Computed values

HSE06 predicts that Sb_Si substitutional impurity at the NiSi(101)∥Si(111) interface (1.95 x 10^14 cm^-2) (remark: an idealized interface; the same calculation in r2SCAN failed its lab check) has a segregation energy relative to bulk silicon of -1.04 eV, a dopant energy at the interface relative to that in bulk NiSi of -1.10 eV, an impurity energy in bulk NiSi relative to bulk silicon of 0.07 eV and a dopant-induced shift of the electron Schottky barrier of 0.07 eV. r2SCAN predicts that Br in an interfacial interstitial site of the Si0.5Ge0.5/Ge(001) heterostructure (1.55 x 10^14 cm^-2) (remark: the alloy is an ordered stand-in) has a segregation energy relative to bulk germanium of -0.09 eV, a dopant energy at the interface relative to that in bulk Si0.5Ge0.5 of -0.06 eV and an impurity energy in bulk Si0.5Ge0.5 relative to bulk germanium of -0.02 eV. r2SCAN gives Zr in place of Ti at the interface of TiSi(111) on Si(001) (1.12×10¹⁴ per cm²) (remark: an idealized interface; this method failed its lab check) a dopant energy at the interface relative to that in bulk TiSi of -0.42 eV and a dopant-induced shift of the electron Schottky barrier of -0.01 eV. HSE06 gives interstitial Cu at the sevenfold CoSi2(001)/Si(001) interface (1.69 x 10^14 cm^-2) (remark: another sort of site lies lower; the contact is strongly strained; a lone dopant may differ; an idealized interface; the same calculation in r2SCAN failed its lab check) a segregation energy relative to bulk silicon of -2.02 eV, a dopant energy at the interface relative to that in bulk CoSi2 of -1.33 eV and an impurity energy in bulk CoSi2 relative to bulk silicon of -0.69 eV.